formula  system  theory  remark  ¹¹⁵In NMR quadrupolar coupling parameter C_Q [MHz]  EFG tensor asymmetry
amorphous InGaZnO4 generated with a cooling rate of 270 K/ps  In atom (bonded to 6 O; 2.52 Å from the defect) at interstitial H (charge -1; as a hydroxyl; nearest metals Zn at 2.2 Å, Zn at 2.3 Å, In at 2.5 Å, In at 2.6 Å and In at 2.7 Å)  r2SCAN  such values missed their lab check, which had only other elements; a learned potential made the glass; metals trap two of the electrons, and in HSE06 such forms are almost never as stable as charge +1; includes a lasting rearrangement of the glass; the sign means little, as η is near 1  -101  0.90